Simulation summary

Within r2SCAN+rVV10 shifted to the HSE06 gap, LiTl$_2$NpSe$_4$ (P2/m, no. 10) is found to have a 589 nm refractive index for polarization 30° off the c-axis of 2.77, a b-axis refractive index at 589 nm of 2.89 and a refractive index at 589 nm for light polarized at 46° to a of 3.11. C$_{13}$H$_{14}$CdCl$_2$N$_2$ (P2/c, no. 13) was studied in r2SCAN+rVV10 shifted to the HSE06 gap, where its b-axis refractive index at 589 nm equals 1.81, its 589 nm refractive index for polarization 30° off the c-axis equals 1.89 and its refractive index at 589 nm for light polarized at 49° to a equals 1.94. Within r2SCAN+rVV10 shifted to the HSE06 gap, PbInBr2F (Pmmn) is found to have a refractive index along the a axis at 589 nm of 2.42, a b-axis refractive index at 589 nm of 2.47 and a c-axis refractive index at 589 nm of 2.30. Within r2SCAN shifted to the HSE06 gap, SrOs$_2$F$_{11}$ (I4/mcm, no. 140) is found to have an ordinary-ray index of refraction at a wavelength of 589 nm of 1.41 and a c-axis refractive index at 589 nm of 1.65. Within r2SCAN+rVV10 shifted to the HSE06 gap, Tl$_3$BSe$_3$ (P2$_1$/m, no. 11) is found to have a 589 nm refractive index for polarization 29° off the c-axis of 3.28, a b-axis refractive index at 589 nm of 3.84 and a refractive index at 589 nm for light polarized at 36° to a of 3.94. Within r2SCAN shifted to the HSE06 gap, Bi2Ga2Al2O9 (Pbam) is found to have a refractive index along the a axis at 589 nm of 2.03, a b-axis refractive index at 589 nm of 2.04 and a c-axis refractive index at 589 nm of 2.01. Within r2SCAN+rVV10 shifted to the HSE06 gap, RbAgLa$_2$Br$_8$ (P2/m, no. 10) is found to have a refractive index at 589 nm for light polarized at 40° to a of 1.83, a b-axis refractive index at 589 nm of 1.89 and a 589 nm refractive index for polarization 44° off the c-axis of 1.94. orthorhombic rubidium ferrite was studied in r2SCAN+U shifted to the HSE06 gap, where its refractive index along the a axis at 589 nm equals 1.89, its b-axis refractive index at 589 nm equals 1.89 and its c-axis refractive index at 589 nm equals 1.91. Within r2SCAN shifted to the HSE06 gap, CsYSe$_3$O$_8$ (P-1, no. 2) is found to have a refractive index at 589 nm for light polarized at 54° to a of 1.81, a 589 nm refractive index for polarization 24° off the c-axis of 1.84 and an index of refraction at 28° to the b-axis for a wavelength of 589 nm of 1.94. C$_{26}$H$_{18}$Cl$_6$N$_2$O$_2$ (P-1, no. 2) was studied in r2SCAN+rVV10 shifted to the HSE06 gap, where its 589 nm refractive index for polarization 42° off the c-axis equals 1.61, its index of refraction at 6° to the b-axis for a wavelength of 589 nm equals 1.94 and its refractive index at 589 nm for light polarized at 36° to a equals 2.65. Pb$_2$YSbO$_6$ (C2/m, no. 12) was studied in r2SCAN shifted to the HSE06 gap, where its refractive index at 589 nm nearly normal to the ab plane equals 2.32, its b-axis refractive index at 589 nm equals 2.32 and its refractive index at 589 nm for light polarized at 6° to a equals 2.33. Within r2SCAN+rVV10 shifted to the HSE06 gap, BaAg$_2$GeTeSe$_3$ (P1, no. 1) is found to have a refractive index at 589 nm for light polarized at 42° to a of 2.91, an index of refraction at 33° to the b-axis for a wavelength of 589 nm of 3.17 and a 589 nm refractive index for polarization 48° off the c-axis of 3.27.